Simulation summary

Ag2HgSiSe3S in Cm; HSE06+SOC; intrinsic carrier concentration n_i at T = 600 K 2.1e+14 cm⁻³; intrinsic carrier concentration n_i at T = 900 K 2.3e+16 cm⁻³
Ba₂CaGa₂P₄ in C2/m, negative charge carriers (e⁻); HSE06+SOC; peak relaxation-time-normalized power factor at 300 K 9.5 ×10¹⁰ W/(m K² s); peak relaxation-time-normalized power factor at 600 K 25 ×10¹⁰ W/(m K² s); peak relaxation-time-normalized power factor at 900 K 37 ×10¹⁰ W/(m K² s)
CoSbAsO6 in P-31c, at 600 K; r2SCAN+U; κ_ph 5.5 W/mK; lattice thermal conductivity without isotope scattering 5.5 W/mK; κ_L at 100 nm grain size 4.2 W/mK; thermal diffusivity α (lattice only) 1.6 mm²/s; volumetric heat capacity at constant volume 3.49 MJ/(m³ K); heat-capacity-weighted relative anharmonic linewidth (% of phonon frequency) 2.5
CdGe₂MgP₄ in I4̄, at T = 300 K; r2SCAN; cutoff frequency for 50% of the phonon heat transport 41 cm⁻¹; cutoff frequency for 90% of the phonon heat transport 116 cm⁻¹
PbC₄NH₅S₂ in P1̄, negative charge carriers (e⁻); HSE06+SOC; peak relaxation-time-normalized power factor at 300 K 13 ×10¹⁰ W/(m K² s); peak relaxation-time-normalized power factor at 600 K 18 ×10¹⁰ W/(m K² s); peak relaxation-time-normalized power factor at 900 K 17 ×10¹⁰ W/(m K² s)
MoN₂ in P6̄m2; HSE06; high-frequency dielectric constant 14.0; index of refraction 3.74; birefringence Δn 0.471; sub-bandgap reflectance 0.334; electronic contribution to the polarizability 5.49 Å³ per formula unit
Cs3Fe2F9 in P63/mmc, at 300 K; r2SCAN+U; κ_ph 0.87 W/mK; lattice thermal conductivity without isotope scattering 0.87 W/mK; κ_L at 100 nm grain size 0.78 W/mK; thermal diffusivity α (lattice only) 0.44 mm²/s; volumetric heat capacity at constant volume 1.99 MJ/(m³ K); heat-capacity-weighted relative anharmonic linewidth (% of phonon frequency) 6.1
Bi₂Ca₂Se₅ in P3̄m1, holes; HSE06+SOC; S (900 K, doping 1e+18 cm⁻³) 250 μV K⁻¹; S (900 K, doping 1e+19 cm⁻³) 353 μV K⁻¹; S (900 K, doping 1e+20 cm⁻³) 172 μV K⁻¹; S (900 K, doping 1e+21 cm⁻³) 86 μV K⁻¹
Se₅Te in C2; r2SCAN and r2SCAN+rVV10; total (electronic + ionic) dielectric constant 15.2
BaGdAgS3 in Cmcm, at 300 K; r2SCAN+rVV10; cutoff frequency for 50% of the phonon heat transport 45 cm⁻¹; cutoff frequency for 90% of the phonon heat transport 109 cm⁻¹
BaCo2Ge2 in I4/mmm; r2SCAN; rate of change of the top mode's frequency with pressure 5.3 cm-1/GPa; γ_i of the highest-frequency mode 1.10; minimum Grüneisen coefficient of vibrational modes with wavenumbers of at least 50 cm-1 0.84; bulk modulus (K) 57 GPa
KOTl in C2/m; r2SCAN; computed lowest direct energy gap with spin–orbit effects 2.08 eV
CoMn2O4 in I41/amd; r2SCAN+U; Co root mean square displacement (1D RMSD) at 298 K 0.073 angstrom; Mn root mean square displacement (1D RMSD) at 298 K 0.067 angstrom; O root mean square displacement (1D RMSD) at 298 K 0.076 angstrom
1T-HfSe₂ in P3̄m1; r2SCAN and r2SCAN+rVV10; highest infrared-active longitudinal optical mode frequency 231 cm⁻¹
BaAgBiTe3 in P21/m, holes; r2SCAN+SOC (remark: The undoped crystal's own electrons and holes change the coefficient by 10 μV/K or more up to 10¹⁸ per cm³ at 300 K, up to 10¹⁹ at 600 K and up to 10²⁰ at 900 K, and the second set's often at heavier doping and lower temperature too. Those values, of which some even have their sign reversed, hang on the gap, and on giving electrons and holes the same relaxation time. r2SCAN usually makes a gap too narrow. HSE06 gives these bands a gap of 0.54 eV); S (900 K, doping 1e+18 cm⁻³) -113 μV K⁻¹; S (900 K, doping 1e+19 cm⁻³) -75 μV K⁻¹; S (900 K, doping 1e+20 cm⁻³) 167 μV K⁻¹; S (900 K, doping 1e+21 cm⁻³) 55 μV K⁻¹
3R-CuO₂Rh; r2SCAN; Δa/a_0 in percent at a ΔV/V_0 of 1% 0.47; percentage change in lattice constant c for a volume change of 1% 0.06
LiN₂P in I4̄2d; r2SCAN; Li phonon band center 400 cm⁻¹; P phonon band center 586 cm⁻¹; N phonon band center 661 cm⁻¹
BaZn2Sb2 in Pnma, electrons; r2SCAN+SOC (remark: The undoped crystal's own electrons and holes change the coefficient by 10 μV/K or more up to 10¹⁹ per cm³ at 300 K, up to 10²⁰ at 600 K and up to 10²⁰ at 900 K, and the second set's often at heavier doping and lower temperature too. Those values hang on the overlap, and on giving electrons and holes the same relaxation time. r2SCAN can close a real gap. HSE06 gives these bands a gap of 0.05 eV); S (900 K, doping 1e+18 cm⁻³) -57 μV K⁻¹; S (900 K, doping 1e+19 cm⁻³) -67 μV K⁻¹; S (900 K, doping 1e+20 cm⁻³) -118 μV K⁻¹; S (900 K, doping 1e+21 cm⁻³) -58 μV K⁻¹
NaPPdS₄ in I4/mcm, at T = 300 K; r2SCAN; lattice thermal conductivity along the a axis 0.64 W/mK; lattice thermal conductivity along the b axis 0.64 W/mK; phonon thermal conductivity parallel to c 4.2 W/mK
Rb3PdH5 in P4/mbm, holes; HSE06+SOC; S (300 K, doping 1e+18 cm⁻³) 500 μV K⁻¹; S (300 K, doping 1e+19 cm⁻³) 305 μV K⁻¹; S (300 K, doping 1e+20 cm⁻³) 132 μV K⁻¹; S (300 K, doping 1e+21 cm⁻³) 32 μV K⁻¹
AgCr₂S₄ in Fd3̄m; r2SCAN; Ag phonon band center 101 cm⁻¹; Cr phonon band center 201 cm⁻¹; S phonon band center 257 cm⁻¹
Na2MnTe2 in Ibam; r2SCAN+rVV10; Na root mean square displacement (1D RMSD) at 298 K 0.177 angstrom; Mn root mean square displacement (1D RMSD) at 298 K 0.132 angstrom; Te root mean square displacement (1D RMSD) at 298 K 0.142 angstrom
FeON in I4/mmm; r2SCAN and PBEsol+U; vibrational frequency with the highest IR intensity 288 cm⁻¹; intensity of the strongest infrared line 1813 km/mol; total IR intensity 3494 km/mol; highest infrared-active longitudinal optical mode frequency 563 cm⁻¹
LaO₃Y in C2; r2SCAN; upper-bound estimate of the polarization reversal barrier E_b 151 meV atom⁻¹; potential-well depth of the polar phase (upper limit) 134 meV atom⁻¹; ideal polarisation reversal field (upper limit) 3078 MV/cm; excess energy of the non-polar reference phase over the polar crystal 134 meV atom⁻¹